First-principles data

La4Pd2Ag5(100) (P2/m) (slab thickness = 14.8 Å) was studied in r²SCAN+SOC, where its density of states within about 0.2 eV of the Fermi level equals 0.774 states/eV per atom. CrAg8(001) (I4/mmm) (slab thickness = 6.1 Å) was studied in HSE06 hybrid DFT (remark: doubtful), where its density of states within about 0.2 eV of the Fermi level equals 0.311 states/eV per atom. Within DFT (PBEsol), CeCuOTe(100) (P4/nmm) (slab thickness = 8.1 Å) (remark: doubtful) is found to have a density of states within about 0.2 eV of the Fermi level of 1.760 states/eV per atom. La4Ag3Cu(110) (P4/mmm) (slab thickness = 10.5 Å) was studied in HSE06 hybrid DFT (remark: doubtful), where its density of states within about 0.2 eV of the Fermi level equals 0.748 states/eV per atom. Within r2SCAN meta-GGA, Ti6Co7(10-11) (R-3m) (slab thickness = 4.0 Å) (remark: doubtful) is found to have a density of states within about 0.2 eV of the Fermi level of 0.963 states/eV per atom, a spin polarisation near the Fermi level of -14.59 % and a largest spin moment on one atom of 1.904 μB. Within r2SCAN meta-GGA, HfZrCN(11-20) (P3m1) (slab thickness = 6.4 Å) is found to have a density of states within about 0.2 eV of the Fermi level of 0.373 states/eV per atom. The (010) surface of TiNiCu2 (P21/m) (5.6 Å film) was studied in r2SCAN meta-GGA, where its density of states within about 0.2 eV of the Fermi level equals 0.784 states/eV per atom. Within r2SCAN meta-GGA, the (100) surface of Hf5TiN5 (C2/m) (9.4 Å film) is found to have a density of states within about 0.2 eV of the Fermi level of 0.447 states/eV per atom. Within DFT (PBEsol), Pr2NBi(100) (P4/nmm) (slab thickness = 4.6 Å) is found to have a density of states within about 0.2 eV of the Fermi level of 3.495 states/eV per atom and a spin polarisation near the Fermi level of 99.96 %. Within HSE06 hybrid DFT, the (11-20) surface of CoNiCu2 (P-6m2) (3.7 Å film) is found to have a density of states within about 0.2 eV of the Fermi level of 0.189 states/eV per atom and a spin polarisation near the Fermi level of 4.61 %. CaPtGe(100) (Imm2) (slab thickness = 4.3 Å) was studied in r²SCAN+rVV10, where its density of states within about 0.2 eV of the Fermi level equals 0.324 states/eV per atom. Within HSE06 hybrid DFT, La2Al2Ge(100) (Cmcm) (slab thickness = 6.1 Å) (remark: doubtful: the cells may differ in a second way, such as a distortion that only some of them made, so their differences needn't come from the stated change) is found to have a density of states within about 0.2 eV of the Fermi level of 0.458 states/eV per atom.